Computed values

Task: estimate the DFT (LDA) result for ordered NaMg$_{0.5}$Zn$_{0.5}$As [P$\bar{4}$m2].
Answer: energy of mixing ΔE$_{mix}$ (reference states: NaMgAs and NaZnAs, both in space group P4/nmm) -8.668 meV atom⁻¹